{"formula": "Lu2Pb2O5", "sg": "P-4m2", "xc": "r²SCAN", "V/N [A^3/atom]": 17.4}
{"formula": "HgMg2S3", "sg": "Fdd2", "xc": "perturbation theory (r2SCAN)", "ε∞ used in AMSET": 4.9}